MoPt2 (space group Immm), r2SCAN structure, axes a < b < c
functional: PBEsol
remark: the lattice has imaginary phonons at 295 K in one or more functionals
Sharvin conductance per unit area through the (111) plane: 1.07 ×10¹⁵ S/m²